First-principles data

BiFeOTe2 in No. 1
functional: r2SCAN meta-GGA
shortest Fe–O distance: 1.95 Å
shortest Bi–O distance: 2.23 Å
shortest Fe–Te distance: 2.59 Å

CsCuPuS3 in No. 63
functional: r2SCAN+rVV10
average partial charge on cesium by Bader partitioning: 0.82 e
average partial charge on copper by Bader partitioning: 0.48 e
average partial charge on plutonium by Bader partitioning: 1.90 e
average partial charge on sulfur by Bader partitioning: -1.07 e

Li7AmO6 in No. 146
functional: r2SCAN meta-GGA
electron effective mass: 2.40 m₀

ordered K0.2Na0.8Br in No. 12
functional: r2SCAN+rVV10
average partial charge on potassium by Bader partitioning: 0.82 e
average partial charge on sodium by Bader partitioning: 0.88 e
average partial charge on bromine by Bader partitioning: -0.86 e